compound, space group, system, functional, remark, result
orthorhombic NiGe, Pnma, "(001) surface, 11.5 Å film", DFT (PBEsol), -, vacuum work function 4.45 eV
Ga5InN6, P3m1, "neutral V_{N} (site 5 of 6), periodic cell with 36 atoms", DFT (PBE), "doubtful: the moment doesn't fit the electron count, so bands are partly filled on this k-mesh", cell spin magnetic moment 0.876 μB; maximum local spin moment 0.067 μB
ordered Al0.5In0.25Ga0.25Te0.25Se0.75, Cm, "ultrathin sheet, 2 monolayers", PBE+D3(BJ), -, mean distance to the closest neighbouring atom 2.498 Å; geometric thickness (center to center of the outermost atoms) 13.45 Å; mean layer spacing 8.271 Å
Ni3Sn-type Mg0.75Cd0.25(0001), -, thickness t = 10.2 Å, DFT (PBE), -, vacuum work function 3.89 eV
VTiSi4(110), F222, thickness t = 8.1 Å, DFT (PBEsol), -, vacuum work function 4.19 eV
CuAl2-type NiZr2(101), -, thickness t = 10.2 Å, MACE-MPA-0 (machine-learned potential), -, γ_surf 1.73 J/m²
gallium(II) selenide (GaSe), -, "neutral V_{Ga} in a sheet, periodic cell with 36 atoms", DFT (PBEsol), doubtful, cell spin magnetic moment 0.489 μB; maximum local spin moment 0.013 μB
IrRu3, Imm2, -, PET-OMAD-S (machine-learned potential), -, heat of formation -0.03 eV per atom
ordered WS1.5Se0.5, Cm, -, GLLB-SC, doubtful, electron band mass 0.53 mₑ
ordered Cd0.4Hg0.6Se0.4Te0.6, Cm, -, Stillinger-Weber (force field), without LO-TO splitting, highest phonon wavenumber at q = 0 (without LO–TO splitting) 234 1/cm
ilmenite LN, -, "Mg_{Li}, 1 of 8 replaced", DFT (PBEsol), -, cell spin magnetic moment 0.997 μB; maximum local spin moment 0.060 μB
PbMgSSe, R3m, "Cl_{S}, 1 of 7 replaced", DFT (PBE), -, unit-cell edge length a 4.005 Å; unit-cell edge length c 20.80 Å; mean distance between the dopant and its 3 nearest neighbours 2.699 Å; relative variation of the volume per atom 0.954 %